Computed values

Q: What does HISS give for a single N2 molecule in an interstitial position in amorphous InGaZnO4 cooled from the melt at 270 K/ps (EF = EC, N2 gas reference) (remark: a learned potential made the glass; not checked against measurements; without dispersion)?
A: The s.d. of the q = 0 defect formation energy (DFE) among sites next to voids is 0.34 eV.